Computed values

ZrCu5Al7 (space group C2), neutral Zr-on-Al antisite (next to 9 Al, 4 Cu and 1 Zr), 26-atom cell by r2SCAN => density of states within about 0.4 eV of the Fermi level 0.313 states/eV per atom
Na2Pb2S3 (space group P-1), Sn substituting for Pb, 1 in 10 by MS-B86bl (remark: doubtful: it includes the strain energy of another functional's geometry) => substitution energy 0.21 eV